Computed values

According to transition-state theory on ωB97M-V//r2SCAN+rVV10, HfCl4 adsorbed on methyl-terminated amorphous SiO2 with residual OH (2.8 Si-CH3 and 1.4 OH per nm²), a model of SiOCH (slab cell with a surface area of 1.45 nm²) (remark: not checked against measurements; one patch of a glass that a learned potential made; the slab may have a lower form) has an Arrhenius Ea for molecular desorption at 250 °C of 0.99 eV, a log10 of the first-order rate constant for molecular desorption in s⁻¹ at 150 °C of 4.9, a log10 of the first-order rate constant for molecular desorption in s⁻¹ at 250 °C of 7.2, a log10 of the first-order rate constant for molecular desorption in s⁻¹ at 350 °C of 8.7 and a log10 of the first-order rate constant for molecular desorption in s⁻¹ at 450 °C of 9.8.

At the transition-state theory on rev-vdW-DF2//r2SCAN+rVV10 level, HfCl4 adsorbed on amorphous Si3N4 bearing 4.3 fluorine atoms and 4.3 NH groups per square nanometer (slab cell with a surface area of 1.16 nm²) (remark: not checked against measurements; one patch of a glass that a learned potential made; the slab has a lower form) shows an Arrhenius Ea for molecular desorption at 250 °C of 0.68 eV, a log10 of the first-order rate constant for molecular desorption in s⁻¹ at 150 °C of 8.7, a log10 of the first-order rate constant for molecular desorption in s⁻¹ at 250 °C of 10.2, a log10 of the first-order rate constant for molecular desorption in s⁻¹ at 350 °C of 11.3 and a log10 of the first-order rate constant for molecular desorption in s⁻¹ at 450 °C of 12.0.

At the transition-state theory on optB88-vdW//r2SCAN+rVV10 level, HfCl4 adsorbed on a full inhibitor layer of pentanenitrile (bound by BuCN → C5H8N* + ½ H2; 2.7 per nm²), less one molecule per cell, on bare tungsten(110) (slab cell with a surface area of 1.48 nm²) (remark: not checked against measurements; with estimated vibrations) shows an Arrhenius Ea for molecular desorption at 250 °C of 2.11 eV, a log10 of the first-order rate constant for molecular desorption in s⁻¹ at 150 °C of -6.8, a log10 of the first-order rate constant for molecular desorption in s⁻¹ at 250 °C of -2.0 and a log10 of the first-order rate constant for molecular desorption in s⁻¹ at 350 °C of 1.3.